DFT results

α-Pt2Si (ε = +1.5% along [001], all other strain components zero) was studied in CHGNet 0.3.0 (machine-learned potential), where its lowest q = 0 optical phonon frequency ν_opt (minus sign if imaginary) equals 69.44 cm-1. Within MACE-MPA-0+D3(BJ) (machine-learned potential), LiBaF3 in Pm-3m (+3% shear strain between [110] and [001]) is found to have a lowest q = 0 optical phonon frequency ν_opt (minus sign if imaginary) of 120.0 cm-1. Cd2PCl in P3m1 (on the lattice of Cd2AsCl) was studied in DFT-PBE, where its lowest q = 0 optical phonon frequency ν_opt (minus sign if imaginary) equals 34.13 cm-1. Pb9Si7 in Cm was studied in PET-MAD-S 1.6 (machine-learned potential), where its lowest q = 0 optical phonon frequency ν_opt (minus sign if imaginary) equals 26.16 cm-1. PbRu2ZrO6 in P4/mmm was studied in MACE-MPA-0 (machine-learned potential), where its lowest q = 0 optical phonon frequency ν_opt (minus sign if imaginary) equals -228.3 cm-1. GeSiO4 in F-43m was studied in DFT-PBE, where its lowest q = 0 optical phonon frequency ν_opt (minus sign if imaginary) equals -130.6 cm-1. Within PET-MAD-S 1.6+D3(BJ) (machine-learned potential), wurtzite GaP in P63mc is found to have a lowest q = 0 optical phonon frequency ν_opt (minus sign if imaginary) of 81.01 cm-1. Within DFT-PBEsol, B4 MgSe ([0001], [11-20] shear strain component = +1.8%) is found to have a lowest q = 0 optical phonon frequency ν_opt (minus sign if imaginary) of 53.76 cm-1, a ⟨ε∞⟩ of 4.726 and a long-wavelength index of refraction (isotropic average) of 2.174. As measured, unstrained MgSe (phase not stated) has a refractive index of 2.44 (at 589 nm). As measured, unstrained MgSe (rock-salt, Fm-3m) has an electronic permittivity of 5.95. TaW3Si8 in No. 139 was studied in MACE-MPA-0 (machine-learned potential), where its lowest q = 0 optical phonon frequency ν_opt (minus sign if imaginary) equals 114.9 cm-1. Within PET-OMat-S (machine-learned potential), MnCo7 in No. 35 is found to have a lowest q = 0 optical phonon frequency ν_opt (minus sign if imaginary) of 140.1 cm-1. Within PBE+D3, a sheet of Bi2SSeTe is found to have a lowest q = 0 optical phonon frequency ν_opt (minus sign if imaginary) of 43.69 cm-1. WSeTe in No. 186 (under biaxial strain of -1.5% in the (0001) plane) was studied in PBE+D3(BJ), where its lowest q = 0 optical phonon frequency ν_opt (minus sign if imaginary) equals 28.34 cm-1 and its ⟨ε∞⟩ equals 15.24. GdY3Ni4Sb4 in No. 215 was studied in MACE-MPA-0 (machine-learned potential), where its lowest q = 0 optical phonon frequency ν_opt (minus sign if imaginary) equals 83.68 cm-1. Within DFT-r2SCAN, In4N3P in No. 215 is found to have a lowest q = 0 optical phonon frequency ν_opt (minus sign if imaginary) of 97.72 cm-1. Within PET-OMat-S (machine-learned potential), MgZnO2 in No. 156 (+2% (0001) biaxial strain, out-of-plane dimension fixed) is found to have a lowest q = 0 optical phonon frequency ν_opt (minus sign if imaginary) of 137.6 cm-1. Zn6SSe5 in No. 8 was studied in PET-OMAD-S (machine-learned potential), where its lowest q = 0 optical phonon frequency ν_opt (minus sign if imaginary) equals 53.35 cm-1. CSi5N8 in No. 216 was studied in DFT-PBEsol, where its lowest q = 0 optical phonon frequency ν_opt (minus sign if imaginary) equals 291.2 cm-1, its ⟨ε∞⟩ equals 5.615, its long-wavelength index of refraction (isotropic average) equals 2.369 and its ne − no equals 0.000. Within DFT-PBEsol, CoAgSn2 in P-3m1 is found to have a lowest q = 0 optical phonon frequency ν_opt (minus sign if imaginary) of 112.7 cm-1. Within DFT-PBE, SrCaO2 in No. 187 is found to have a lowest q = 0 optical phonon frequency ν_opt (minus sign if imaginary) of 135.6 cm-1. Hf5MoC4 in No. 164 was studied in MACE-MPA-0 (machine-learned potential), where its lowest q = 0 optical phonon frequency ν_opt (minus sign if imaginary) equals -33.28 cm-1. In6TeSSe4 in No. 8 was studied in SevenNet-l3i5+D3(BJ) (machine-learned potential), where its lowest q = 0 optical phonon frequency ν_opt (minus sign if imaginary) equals 32.61 cm-1. Na4SrS2F2 in No. 123 was studied in PBE+D3(BJ), where its lowest q = 0 optical phonon frequency ν_opt (minus sign if imaginary) equals -27.98 cm-1. 1T-SnSe2 in P-3m1 (-2.25% uniaxial strain along [0001]) was studied in DFT (LDA), where its lowest q = 0 optical phonon frequency ν_opt (minus sign if imaginary) equals 133.0 cm-1. In3GaAl2Sb6 in No. 115 (under biaxial strain of -1% in the (001) plane) was studied in MACE-MPA-0 (machine-learned potential), where its lowest q = 0 optical phonon frequency ν_opt (minus sign if imaginary) equals 34.06 cm-1. TlSbTe2 in R-3m was studied in DFT-PBE, where its lowest q = 0 optical phonon frequency ν_opt (minus sign if imaginary) equals 38.21 cm-1. NaSrP in P-62m (-1% biaxial strain in the (0001) plane) was studied in DFT-PBE, where its lowest q = 0 optical phonon frequency ν_opt (minus sign if imaginary) equals 87.68 cm-1. Ga2Al2PAs3 in P-4m2 was studied in DFT-PBEsol, where its lowest q = 0 optical phonon frequency ν_opt (minus sign if imaginary) equals 70.44 cm-1. Within DFT-PBE, InTe in I4/mcm is found to have a lowest q = 0 optical phonon frequency ν_opt (minus sign if imaginary) of -72.77 cm-1. LiNbO3-type LiTaO3 was studied in DFT-PBE, where its lowest q = 0 optical phonon frequency ν_opt (minus sign if imaginary) equals 134.0 cm-1. InAlBN3 in No. 156 was studied in PET-OMat-S (machine-learned potential), where its lowest q = 0 optical phonon frequency ν_opt (minus sign if imaginary) equals -50.19 cm-1. Within DFT-PBEsol, delta′-NbN in P63/mmc (-3% biaxial strain in the (10-10) plane) is found to have a lowest q = 0 optical phonon frequency ν_opt (minus sign if imaginary) of 176.4 cm-1. B20 CoSi in P213 (+2.4% biaxial strain in the (111) plane) was studied in GFN1-xTB (tight binding), where its lowest q = 0 optical phonon frequency ν_opt (minus sign if imaginary) equals 151.3 cm-1.